Simulation summary

pristine (-111) facet of m-HfO2, surface Hf atom (bonded to 6 O, and to Cl of the adsorbate; 1.3 Å below the adsorbate-free surface's top heavy atom; one of 4 alike) beside reacted GeCl4 (split into Cl3Ge (on Hf and O) and Cl (on Hf)), coverage 0.76 per nm²
functional: PBEsol ΔSCF on r2SCAN+rVV10 geometries
remark: its lab check passed, but had no case like this; other products may be lower; less sure for a transition metal in a compound
Hf 4f7/2 binding energy shift relative to the substrate peak: 0.10 eV

alpha-MoO3 (Pnma), Br on O's site, on the 4c site with 1 Mo neighbours at a mean 1.67 Å
functional: DD-RSH-CAM
remark: a lower state may be missing; the carriers may be the host's own; a charge may not be stable; this method missed its lab check on levels
zero-phonon line energy E_ZPL for capture of a hole by the defect with charge 0: 2.91 eV
d_FC (hole capture, initial charge state 0): 0.71 eV
mean energy of the phonons coupled to hole capture by a centre of charge 0: 83 meV
lower bound on the electron–phonon coupling strength (Huang–Rhys S) for hole capture at defect charge 0: 8.5
classical hole capture barrier (q = 0): 1.72 eV
photoluminescence peak energy for radiative recombination of a valence-band hole with the defect in charge state 0: 2.20 eV

clean silicon (001) 2×1 surface with SB steps of the rebonded type, reaction C2H2(g) → C2H2* (addition to dangling bonds; one C atom bonds to each site) at two neighbouring rebonded atoms at a step's foot (bare Si and bare Si), 4.73 nm² cell
functional: HSE06-D3(BJ)//r2SCAN+rVV10
remark: not checked against measurements; a structure isn't fully relaxed; the steps were kept buckled, though a level form with spins is lower in some methods
reaction energy ΔE, separated reactants → product: -3.29 eV

fluorinated anatase TiO2(101) surface bearing 10.3 F per nm², reaction Ti(NMe2)3* + F* → Ti vacancy + TiF(NMe2)3(g) at a top Ti atom (originally bonded to 4 O and 2 F), 1.16 nm² cell
functional: rev-vdW-DF2//r2SCAN+rVV10
remark: not checked against measurements; a state may be metastable
etch product desorption energy: 2.47 eV

HCHO adsorbed on Ru(0001) precovered with 1.3 PhEt per nm², 1.59 nm² cell, PhEt: ethylbenzene
functional: rev-vdW-DF2
minimum bond length from adsorbed-species carbon to surface ruthenium: 2.27 Å
minimum bond length from adsorbed-species oxygen to surface ruthenium: 2.06 Å
adsorbate C–H bond length: 1.15 Å
adsorbate C–O bond length: 1.34 Å

gaseous YH(OiPr)2, name: hydridodiisopropoxoyttrium
functional: ωB97X-D3(BJ)
Hirshfeld partial charge on yttrium: 0.86 e
charge from Hirshfeld population analysis on the lone H bound to the central Y: -0.28 e
Hirshfeld charge on each isopropoxo ligand: -0.29 e

reaction Ir(EtCp)(chd)* + O* → Ir(cyclo[C(CHCH3)CHCHCHCH])(chd)* + OH* on Ir(111) precovered with 5.0 O per nm², 1.61 nm² cell, chd: 1,3-cyclohexadiene
functional: optB88-vdW//rev-vdW-DF2
remark: the same calculation in rev-vdW-DF2 missed its lab check on clean surfaces' barriers; an adsorbed state may be short-lived
E_a relative to separately adsorbed reactants: 1.22 eV

ScAl (No. 221), freestanding 0.64-nm-diameter nanowire oriented along the [110] direction, 8 atoms per repeat, as Al4Sc4
functional: PBEsol on rescaled r2SCAN geometries
remark: not checked against measurements
energy ΔE above the bulk crystalline phase (T = 0 K): 1.250 eV per atom
excess energy per unit nominal surface area at 0 K: 1.70 J/m2